{"formula": "B2CrV", "sg": "Amm2", "case": "Mo(V) center, 1 in every 7 substituted", "xc": "r²SCAN", "unit-cell parameter a [angstrom]": 2.938, "cell length b [angstrom]": 2.983, "cell parameter along the c axis [angstrom]": 7.933, "average bond length at the dopant site (7 nearest neighbors) [angstrom]": 2.256, "change in average atomic volume [%]": 1.342}
{"formula": "RbHoS2", "sg": "R-3m", "case": "(11-20) surface, 4.0 Å film", "xc": "PBEsol", "remark": "not the ground state", "electron affinity χ [eV]": 4.19}
{"formula": "Cr3Cs2KTe6", "sg": "C2/m", "xc": "r²SCAN", "formation energy per atom [eV/atom]": -0.79}
{"formula": "Al3IrTi2", "sg": "P6_3/mmc", "xc": "PBEsol+SOC", "electronic density of states near the Fermi level (within about 0.4 eV) [states/eV per atom]": 0.928, "maximum local spin moment [μB]": 0.405, "magnitude of the largest atomic orbital magnetic moment [μB]": 0.017}
{"formula": "NiGe", "case": "(10-10) film, about 10 Å thick, with Pd for the outermost Ni", "xc": "MGGAC", "calculated band-gap energy [eV]": 0.00}
{"formula": "GaAl2PSb2", "sg": "Imm2", "xc": "HSE06", "formation energy per atom [eV/atom]": -0.35}
{"formula": "InSe2", "sg": "C2/m", "case": "two-dimensional crystal, layer count 2", "xc": "HSE06+D3", "electron affinity χ [eV]": 4.87}
{"formula": "MoPd5", "sg": "P-62m", "xc": "PET-OMAD-S (machine-learned potential)", "Voigt–Reuss–Hill shear modulus [GPa]": 72.06, "polycrystalline Young's modulus (Hill) [GPa]": 195.2, "elastic constant C11 [GPa]": 326.7, "elastic constant C12 [GPa]": 177.9, "elastic constant C13 [GPa]": 155.8, "elastic constant C33 [GPa]": 381.9}
{"formula": "(100)-oriented CuIn surface", "sg": "I4/m", "case": "9.4 Å thin film", "xc": "r²SCAN", "surface formation energy [J/m²]": 0.91}
{"formula": "scheelite-type O4VY", "xc": "r2SCANh", "calculated band-gap energy [eV]": 4.09, "lab value": "O4VY (I41/amd): optical gap = 4.0 eV (approximate absorption edge)"}
{"formula": "AlGa3In2P6", "sg": "Cm", "xc": "PBEsol", "average volume per atom [Å3/atom]": 22.0}
{"formula": "(100)-oriented AgCuS surface", "sg": "Pnma", "case": "4.0 Å thin film", "xc": "r²SCAN", "valence band maximum below the vacuum level [eV]": 3.35}
{"formula": "(010)-oriented BiMg5Rh6 surface", "sg": "Cmmm", "case": "19.8 Å thin film", "xc": "HSE06", "electronic density of states near the Fermi level (within about 0.2 eV) [states/eV per atom]": 0.299}
{"formula": "Cu2O2ScSe2Y", "sg": "P4mm", "case": "neutral v(Se) center (site 1 of 2), 32-site supercell, all Δμ = 0 relative to the elemental phases", "xc": "HSE06", "remark": "doubtful: it includes the strain energy of another functional's geometry", "formation energy [eV]": 2.43}
{"formula": "Mg3Ru3Ga2B", "sg": "P31m", "case": "Si substituting for Ga, 1 in 6", "xc": "r²SCAN", "substitution energy [eV]": -0.33}
{"formula": "Pd2Au2Ag3", "sg": "C2/m", "xc": "HSE06", "electronic density of states near the Fermi level (within about 0.2 eV) [states/eV per atom]": 0.240}
{"formula": "Mo2Nb3", "sg": "I4/mmm", "case": "Ti(Mo) center, 1 in every 10 substituted", "xc": "r2SCAN+SOC", "electronic density of states near the Fermi level (within about 0.4 eV) [states/eV per atom]": 0.902}
{"formula": "Fe2Ni5Pd4", "sg": "C2/m", "xc": "HSE06", "calculated band-gap energy [eV]": 0.00}
{"formula": "HfS10Ti4", "sg": "P-3m1", "case": "neutral v(S) center (site 2 of 5), 60-site supercell, all Δμ = 0 relative to the elemental phases", "xc": "r2SCAN+D3(BJ)", "formation energy [eV]": 3.09}
{"formula": "(100)-oriented GaNSr surface", "sg": "P4/nmm", "case": "5.7 Å thin film", "xc": "MACE-MPA-0 (machine-learned potential)", "surface formation energy [J/m²]": 0.84}
{"formula": "GeSb3Zr5", "sg": "P6_3/mcm", "case": "Si(Sb) center, 1 in every 12 substituted", "xc": "PBEsol", "electronic density of states near the Fermi level (within about 0.4 eV) [states/eV per atom]": 0.462}
{"formula": "At3Cd", "sg": "C2", "case": "Te(At) center (site 1 of 4), 1 in every 24 substituted", "xc": "LDA", "remark": "doubtful: it includes the strain energy of another functional's geometry", "substitution energy [eV]": 1.33}
{"formula": "SrAlGaS4", "sg": "I222", "xc": "HSE06", "harmonic average of the effective mass of holes over crystal directions [m_0]": 0.849, "Voigt–Reuss–Hill shear modulus [GPa]": 22.91, "polycrystalline Young's modulus (Hill) [GPa]": 56.93, "excess enthalpy over a mechanical mixture of I422 SrAl2S4 and I422 SrGa2S4 [meV atom⁻¹]": 0.825, "polycrystalline Poisson's ratio ν (Hill average)": 0.242, "v_L (polycrystal) [km s⁻¹]": 4.647}
{"formula": "(110)-oriented Ca2Ni3O8 surface", "sg": "C2/m", "case": "10.0 Å thin film", "xc": "PBEsol", "electron affinity χ [eV]": 5.00}